Computed values

At the r2SCAN+SOC level, holes in S (P3221) shows a Seebeck coefficient at 600 K (doping 1e+18 per cm³) of 722 μV/K, a Seebeck coefficient at 600 K (doping 1e+19 per cm³) of 524 μV/K, a Seebeck coefficient at 600 K (doping 1e+20 per cm³) of 329 μV/K and a Seebeck coefficient at 600 K (doping 1e+21 per cm³) of 146 μV/K.
According to r2SCAN+SOC, CB electrons in orthorhombic lithium metasilicate (Li2SiO3) (Cmc21) has a Seebeck coefficient at 600 K (doping 1e+18 per cm³) of -509 μV/K, a Seebeck coefficient at 600 K (doping 1e+19 per cm³) of -313 μV/K and a Seebeck coefficient at 600 K (doping 1e+20 per cm³) of -136 μV/K.
At the HSE06+SOC level, holes in ZrGeTe3Se (Cmc21) shows a Seebeck coefficient at 600 K (doping 1e+18 per cm³) of 510 μV/K, a Seebeck coefficient at 600 K (doping 1e+19 per cm³) of 316 μV/K, a Seebeck coefficient at 600 K (doping 1e+20 per cm³) of 150 μV/K and a Seebeck coefficient at 600 K (doping 1e+21 per cm³) of 57 μV/K.
According to r2SCAN+SOC, electrons in Mg2PdO4 (Imma) (remark: The undoped crystal's own electrons and holes change the coefficient by 10 μV/K or more up to 10¹⁸ per cm³ at 900 K, and the second set's often at heavier doping and lower temperature too. Those values hang on the gap, and on giving electrons and holes the same relaxation time. r2SCAN usually makes a gap too narrow. HSE06 gives these bands a gap of 2.47 eV) has a Seebeck coefficient at 600 K (doping 1e+18 per cm³) of -684 μV/K, a Seebeck coefficient at 600 K (doping 1e+19 per cm³) of -486 μV/K, a Seebeck coefficient at 600 K (doping 1e+20 per cm³) of -293 μV/K and a Seebeck coefficient at 600 K (doping 1e+21 per cm³) of -127 μV/K.
At the r2SCAN+SOC level, p-type carriers in tetragonal TiBa3O5 (I4/mcm) shows a Seebeck coefficient at 600 K (doping 1e+18 per cm³) of 799 μV/K, a Seebeck coefficient at 600 K (doping 1e+19 per cm³) of 601 μV/K, a Seebeck coefficient at 600 K (doping 1e+20 per cm³) of 403 μV/K and a Seebeck coefficient at 600 K (doping 1e+21 per cm³) of 204 μV/K.
According to r2SCAN+SOC, holes in Tl2SnAs2S6 (P-3) (remark: The undoped crystal's own electrons and holes change the coefficient by 10 μV/K or more up to 10¹⁸ per cm³ at 900 K, and the second set's often at heavier doping and lower temperature too. Those values hang on the gap, and on giving electrons and holes the same relaxation time. r2SCAN usually makes a gap too narrow. HSE06 gives these bands a gap of 1.64 eV) has a Seebeck coefficient at 600 K (doping 1e+18 per cm³) of 760 μV/K, a Seebeck coefficient at 600 K (doping 1e+19 per cm³) of 562 μV/K, a Seebeck coefficient at 600 K (doping 1e+20 per cm³) of 364 μV/K and a Seebeck coefficient at 600 K (doping 1e+21 per cm³) of 171 μV/K.
According to HSE06+SOC, CB electrons in triclinic barium cadmium pyrophosphate (BaCdP2O7) (P-1) has a Seebeck coefficient at 600 K (doping 1e+18 per cm³) of -511 μV/K, a Seebeck coefficient at 600 K (doping 1e+19 per cm³) of -315 μV/K and a Seebeck coefficient at 600 K (doping 1e+20 per cm³) of -139 μV/K.
At the HSE06+SOC level, electrons in BaTiO3 (P21/m) shows a Seebeck coefficient at 600 K (doping 1e+18 per cm³) of -575 μV/K, a Seebeck coefficient at 600 K (doping 1e+19 per cm³) of -379 μV/K, a Seebeck coefficient at 600 K (doping 1e+20 per cm³) of -206 μV/K and a Seebeck coefficient at 600 K (doping 1e+21 per cm³) of -104 μV/K.